| formula | symmetry | system | functional | remark | density of states N(E) averaged over approximately E_F ± 0.4 eV [states/eV per atom] |
|---|---|---|---|---|---|
| PdAgF4 | C2/c, #15 | substitutional O impurity at the F site (O(F)) (2-fold site), 1 of 16 replaced | LDA | - | 0.449 |
| Ag4CuAl3 | P2/m, #10 | neutral Ag-site vacancy (V(Ag)) (next to 4 Ag, 4 Al and 4 Cu), 32 atoms/cell | HSE | - | 0.226 |
| Zr4Ru7Si6 | Im-3m, #229 | neutral Ru-site vacancy (V(Ru)) (12-fold site), 34 atoms/cell | r²SCAN | - | 0.565 |
| Y8FeSb3Se4 | R-3m, #166 | - | r²SCAN | - | 0.488 |
| Sr3Ag11 | C2/m, #12 | substitutional Hf impurity at the Sr site (Hf(Sr)) (16-fold site), 1 of 6 replaced | HISS | - | 0.344 |
| V2Ti2MoC5 | R3m, #160 | - | HSE | - | 0.338 |
| Hf4MoC5 | R-3m | Zr substituting for Hf (site 1 of 2), 1 in 16 | r²SCAN | doubtful: the cells may differ in a second way, such as a distortion that only some of them made, so their differences needn't come from the stated change | 0.205 |
| Pd9In2Sb | P4/mmm | Ag substituting for In, 1 in 8 | r²SCAN | - | 0.615 |
| Hf6CoZn2 | P-62m | - | MN15-L | - | 1.090 |
| Ni15RhAl16 | Fm-3m | - | r2SCAN+rVV10 | - | 0.422 |
| Sc2Pt4Zn3 | C2/m, #12 | - | vdW-DF2 | - | 0.342 |
| A15 V3Pd | - | - | PBEsol+SOC | - | 1.352 |